First-principles data

| formula | symmetry | system | functional | remark | result | measured |
|---|---|---|---|---|---|---|
| hexagonal silicon(IV) oxide | P6₃22 | - | HSE | - | calculated widest band gap in the vicinity of the Fermi level 7.316 eV; calculated E_gap (HOMO-LUMO) 7.316 eV | SiO2 (phase not stated): band gap = 9.0 eV (indirect) |
| tetragonal FeCo₄ | I4/m | - | LDA | - | total magnetic moment per atom 1.88 μ_B/atom | Fe0.2Co0.8 (alloy): saturation moment per atom = 1.95 μB |
| GeSbTe3 | R-3 | sheet, 2 layers | r2SCAN+D3(BJ)-ATM | - | cleavage energy 0.26 J m⁻² | - |
| AlB2-type molybdenum diboride | - | - | r²SCAN | - | lattice parameter along the a axis 3.017 Å; cell parameter along the c axis 3.324 Å | a = 3.05 Å (AlB2 (C32) type, boron-deficient, near 70 at.% B, X-ray diffraction) |
| cubic TiCu₃S₄ | P-43m | V(Ti)×, 32 atoms per supercell | GGA-PBEsol | - | electronic DOS in a window of about ±0.4 eV centered on the Fermi energy 0.640 states/eV per atom | - |
| LaIrSn₃ | - | (100) film, ~10 Å thick, indexed on the ordered crystal's axes, outermost Sn replaced by Al | HSE12 | - | electronic DOS in a window of about ±0.2 eV centered on the Fermi energy 0.377 states/eV per atom | - |
| monoclinic ZrPt₆Zn₅ | C2/m | V(Zn)× (site 3 of 3), vs. pure elements, 36 atoms/cell | PET-MAD-S 1.6 (machine-learned potential) | - | energy of formation 1.54 eV | - |
| Zr6RhSb2 | P31m | neutral Rh interstitial, 27-atom cell, from the pure elements | HSE | doubtful: it includes the strain energy of another functional's geometry | energy of formation 1.10 eV | - |
| PdNb2Te6 | C2/m | sheet, 2 layers | r2SCAN+D3(BJ)-ATM | - | electron work function 4.83 eV | - |
| RuCo2Ni2RhAl6 | Pmm2 | - | SCAN | doubtful: it includes the strain energy of another functional's geometry | formation enthalpy -0.87 eV/atom | - |
| rhombohedral Be₂H₄BNO₃F₂ | R3 | Sn(B), sublattice concentration 1/4 | HSE06+D3 | doubtful: two programs disagree under rVV10 | maximum spin magnetic moment on a single atom 0.435 Bohr magnetons | - |
| Mg3CdO4 | Pmn21 | Sb substituting for Mg (site 1 of 2), 1 in 12 | r²SCAN | - | energy of substitution 5.84 eV | - |
| tetragonal Zr₈NbMoGa₆ | I-42m | - | HSE | - | calculated band-gap energy 0.00 eV | - |
| monoclinic Ti₃MoN₂ | C2/m | (100) surface plane, 8.5 Å thick | HSEsol | - | calculated band-gap energy 0.00 eV | - |
| hexagonal ordered Sc₂In₀.₅Ga₀.₅N | P-6m2 | V(In)×, 32 atoms per supercell | r²SCAN | - | electronic DOS in a window of about ±0.4 eV centered on the Fermi energy 0.514 states/eV per atom | - |
| orthorhombic La₅NiTe₂ | Pbam | - | LDA | - | electronic DOS in a window of about ±0.4 eV centered on the Fermi energy 1.141 states/eV per atom | - |